{"formula": "BaTaO₃", "sg": "Pm3̄m, no. 221", "xc": "DFT (PBEsol)", "bulk modulus [GPa]": 196}
{"formula": "NiCu₃", "sg": "Fm3̄m, no. 225", "xc": "DFT (r2SCAN)", "formation energy [eV/atom]": 0.1}
{"formula": "Sn₂PbSi", "sg": "P2₁/m, no. 11", "xc": "optB86b-vdW", "remark": "doubtful: it includes the strain energy of another functional's geometry", "formation energy [eV/atom]": 0.2}
{"formula": "AuGaTe₂", "sg": "R3̄m, no. 166", "xc": "PBE+D3", "formation energy [eV/atom]": -0.1}
{"formula": "HfN (hafnium nitride)", "sg": "P6₃/mmc, no. 194", "case": "uniaxial [0001] strain of -1.6%", "xc": "DFT (PBEsol)", "remark": "doubtful", "mean Fermi velocity [10⁵ m/s]": 6.677}
{"formula": "SbTaBr₈", "sg": "P2/m, no. 10", "xc": "HSE06@PBE", "calculated smallest direct gap [eV]": 1.223}
{"formula": "LaPd₂Ge₂", "sg": "I4/mmm, no. 139", "xc": "DFT (r2SCAN)", "volume [Å³/atom]": 19}
{"formula": "NiAu₂AgSn₄", "sg": "P2/m, no. 10", "xc": "DFT (LDA)", "density of states within about 0.2 eV of the Fermi level [states/eV per atom]": 0.367}